DFT results

r2SCAN gives Fe on the Ta site in B-ditantalum pentoxide (C2/c) a d_NN(Fe–O) at q = +1 of 1.72 angstrom, an off-center displacement of Fe (charge state +1) of 0.20 angstrom, a d_NN(Fe–O) at q = -3 of 1.93 angstrom and an off-center displacement of Fe (charge state -3) of 0.04 angstrom.
HSE06 predicts that Fe on Sc's site in cubic Sc2O3 (Ia-3) (on the 8a site with 6 O neighbours at a mean 2.12 Å) has a d_NN(Fe–O) at q = +3 of 1.88 angstrom, an off-center displacement of Fe (charge state +3) of 0.00 angstrom, a d_NN(Fe–O) at q = +2 of 1.89 angstrom, an off-center displacement of Fe (charge state +2) of 0.00 angstrom, a d_NN(Fe–O) at q = +1 of 1.88 angstrom and an off-center displacement of Fe (charge state +1) of 0.00 angstrom.
DD-RSH-CAM predicts that interstitial Fe in α-quartz GeO2 (P3121) has a d_NN(Fe–O) at q = +4 of 1.80 angstrom, a d_NN(Fe–O) at q = +3 of 2.00 angstrom, a d_NN(Fe–O) at q = +2 of 2.00 angstrom, a d_NN(Fe–O) at q = 0 of 1.88 angstrom and a d_NN(Fe–O) at q = -2 of 1.97 angstrom.
r2SCAN predicts that Fe on Pb's site in Pb2ZrTiO6 (R3m) (on the 3a site with 9 O neighbours at a mean 2.77 Å) has a d_NN(Fe–O) at q = +3 of 1.81 angstrom, an off-center displacement of Fe (charge state +3) of 1.69 angstrom, a d_NN(Fe–O) at q = +2 of 1.81 angstrom, an off-center displacement of Fe (charge state +2) of 1.61 angstrom, a d_NN(Fe–O) at q = +1 of 1.84 angstrom and an off-center displacement of Fe (charge state +1) of 1.43 angstrom.
HSE06 gives interstitial Fe in HfO2 (Pca21) a d_NN(Fe–O) at q = +5 of 1.79 angstrom, a d_NN(Fe–O) at q = +4 of 1.80 angstrom, a d_NN(Fe–O) at q = +3 of 1.83 angstrom, a d_NN(Fe–O) at q = +2 of 1.86 angstrom, a d_NN(Fe–O) at q = +1 of 1.92 angstrom and a d_NN(Fe–O) at q = 0 of 1.90 angstrom.
r2SCAN gives Fe on the La site in hexagonal lanthanum sesquioxide (P-3m1) a d_NN(Fe–O) at q = 0 of 1.90 angstrom, an off-center displacement of Fe (charge state 0) of 0.77 angstrom, a d_NN(Fe–O) at q = -1 of 1.93 angstrom, an off-center displacement of Fe (charge state -1) of 0.42 angstrom, a d_NN(Fe–O) at q = -2 of 1.87 angstrom and an off-center displacement of Fe (charge state -2) of 1.06 angstrom.